DFT results

[r2SCAN+rVV10] HgGa2I2 in R-3m: monolayer electron affinity = 3.88 eV, layer thickness d (between outermost atomic centres) = 6.17 Å, monolayer strain on release from the crystal = -0.3 %, interlayer distance in the bulk crystal = 9.45 Å, minimum interlayer atom–atom distance = 4.19 Å
[r2SCAN] diamond cubic Si in Fd-3m, #227, Ga–Se defect pair (Ga_Si–Se_Si): pairing energy (positive = bound) for Ga_Si⁻¹ + Se_Si⁺² -> (Ga_Si–Se_Si)⁺¹ = 1.38 eV, pairing energy (positive = bound) for Ga_Si⁻¹ + Se_Si⁺¹ -> (Ga_Si–Se_Si)⁰ = 0.97 eV
[r2SCAN with HSE06 band edges] triclinic Nb2MoO8 in P1, #1, N replacing O, 1a position with (x, y, z) = (0.24, 0.58, 0.63) (remark: further charges may be stable): (+3/-1) CTL above the VBM = 1.50 eV, (+3/-1) CTL below the CBM = 1.79 eV
[r2SCAN+U+rVV10] trigonal CoBr2 in P-3m1, #164, (0001) facet, Br termination above Co, from the bulk band edges: CBM depth below vacuum = 4.40 eV
[r2SCAN] Th2FeB10 in Pbam, (100) surface, ending in half a plane of B over B and ThB2 and, on the other side, ending in half a plane of B over B and Fe: average surface formation energy = 2.75 J/m², average tensile surface stress (τ11 + τ22)/2 = 1.7 N/m
[r2SCAN] Al2GeO5 in Pnnm, (110) surface, ending in 2 O over half a plane of Al2Ge2O2 and O: calculated surface electronic gap = 2.82 eV
[r2SCAN] quartz (SiO2) in P3221, #154, C–vacancy defect pair (C_O–V_O) (remark: C_O–v_O(+2) has rearranged away from the named sites; the host may rearrange around C_O–v_O(+2); a lower state of C_O–v_O(+2) may be missing; C_O–v_O(+2) may not be converged): metastable (+3/+2) CTL above the VBM = -0.70 eV
[HSE06] monoclinic Ag2RuO2F4 in C2/m, #12, (110) facet, F termination above Ag, from the bulk band edges: CBM depth below vacuum = 5.53 eV
[r2SCAN] Fe0.25Pb0.75Pt3 in Pm-3m, #221, random substitutional alloy: volume = 16.6 Å^3/atom
[r2SCAN+rVV10] orthorhombic CaSn2O3 in Pnma, #62, (010) facet, Sn termination above O, from the bulk band edges: ionization potential (IP) = 4.97 eV
[HSE06] tetragonal Sr2NiWO6 in I4/m, #87, (101) facet, a half-occupied layer of Ni termination above O, from the bulk band edges: ionization potential (IP) = 5.59 eV
[HSE06] AgCd2InSe4 in I-42m, (110) surface, ending in AgInSe2 over Cd2Se2, from the bulk band edges: CBM depth below vacuum = 4.84 eV
[HSE06] C6H8Cl2CuN2 in C2/m, (20-1) surface, ending in Cl over 2 H, from the bulk band edges: ionization potential (IP) = 8.08 eV
[r2SCAN] tetragonal Mn3FeCo4 in P4/mmm, #123, (101) facet, Co termination above Fe and, on the other side, Mn termination above Co, Mn, Co and Mn: average surface formation energy = 2.49 J/m², average tensile surface stress (τ11 + τ22)/2 = 1.4 N/m
[r2SCAN+rVV10 with HSE06 band edges] rhombohedral InGeSe in R-3m, #166, In-site vacancy, defect formation energy minimized over growth conditions (remark: further charges may be stable): defect formation enthalpy with the Fermi energy at midgap = 2.03 eV
[r2SCAN with HSE06 band edges] tetragonal AlN in P42/mnm, #136, Cr replacing Al: spectral width of the emission at T = 300 K (h⁺ capture, initial q = 0) = 0.63 eV
[r2SCAN] ZnBe3Te4 in P-43m, (210) surface, ending in half a plane of Be over Te: surface energy σ = 0.71 J/m²
[HSE06] tetragonal Ag2CdSiTe4 in I-42m, #121, In replacing Cd: (+1/0) CTL above the VBM = 1.07 eV, (+1/0) CTL below the CBM = 0.04 eV
[HSE06] zinc-blende SiC, Be replacing Si (remark: further charges may be stable): spectral width of the emission at T = 300 K (h⁺ capture, initial q = -2) = 0.40 eV
[r2SCAN+rVV10 with HSE06 band edges] orthorhombic CaAg2SiSe4 in I222, #23, Sr replacing Ag (remark: further charges may be stable): (+1/0) CTL above the VBM = 0.79 eV, (+1/0) CTL below the CBM = 0.01 eV
[r2SCAN] monoclinic Ca2Zr3O8 in C2/m, #12, (31-1) facet, O termination above O and ZrO: surface relaxation Δz of the outer O atoms (relative to the slab center, outward positive) = -0.01 Å
[r2SCAN+rVV10] BaZnCl4 in Pbcn, (010) surface, ending in 2 Cl over Zn: mean tensile surface stress (τ11 + τ22)/2 = 0.4 N/m
[r2SCAN] orthorhombic Ba2CaPd3O6 in Fmmm, #69, (001) facet, a half-occupied layer of Ba termination above 2 O: E_CBM − ESS (lowest unoccupied surface state) = 0.33 eV, mean tensile surface stress (τ11 + τ22)/2 = -0.6 N/m
[r2SCAN] Pd16S7 in I-43m, (111) surface, ending in Pd over 3 Pd, 3 S and 9 Pd: vacuum work function = 5.09 eV
[r2SCAN] monoclinic Sr2GeF8 in C2/m, #12, (010) facet, 2 F termination above Sr2GeF4: surface energy σ = 0.28 J/m²
[HSE06] monoclinic Sr3Fe2WO9 in C2/m, #12, (110) facet, a half-occupied layer of Fe termination above O (out of SrO3), a half-occupied layer of Fe, SrO2 (out of SrO3), a half-occupied layer of Fe and SrO, from the bulk band edges: ionization potential (IP) = 4.94 eV
[r2SCAN with HSE06 band edges] rhombohedral In2(CN2)3 in R-3c, #167, Mg replacing In, in equilibrium with the competing phases the host would decompose into (remark: further charges may be stable): formation energy (charge 0, Fermi level at VBM) = 1.92 eV, formation energy (charge -1, Fermi level at VBM) = 2.78 eV
[r2SCAN+rVV10] cubic BaGe2S5 in Fd-3m, #227: convex hull distance ΔE_hull = 0.0 meV per atom, cohesive energy Ec = 4.22 eV atom⁻¹, density ρ = 3.53 g/cm3; vs experiment: density 3.48 g/cm³ (cubic)
[r2SCAN] monoclinic CaMg2F6 in C2/m, #12, (010) facet, CaMg2F6 termination above CaMg2F6: surface relaxation Δz of the outer Mg atoms (relative to the slab center, outward positive) = -0.03 Å, surface relaxation Δz of the outer Ca atoms (relative to the slab center, outward positive) = -0.27 Å
[r2SCAN+rVV10 with HSE06 band edges] cubic MgCd3Te4 in P-43m, #215, Te interstitial, defect formation energy minimized over growth conditions: formation energy (charge +3, Fermi level at VBM) = 1.98 eV, formation energy (charge +2, Fermi level at VBM) = 1.22 eV, formation energy (charge +1, Fermi level at VBM) = 1.50 eV, formation energy (charge 0, Fermi level at VBM) = 1.83 eV, formation energy (charge -1, Fermi level at VBM) = 4.09 eV, formation energy (charge -2, Fermi level at VBM) = 6.79 eV
[r2SCAN+rVV10] triclinic La2SiO4I2 in P-1, #2: calculated Eg (monolayer) = 3.74 eV, calculated Eg (monolayer, with SOC) = 3.54 eV
[r2SCAN+rVV10] cristobalite-like GeSe2 in I-42d, #122, (112) facet, 1.5 Se (out of 2 Se) termination above Ge, from the bulk band edges: CBM depth below vacuum = 4.36 eV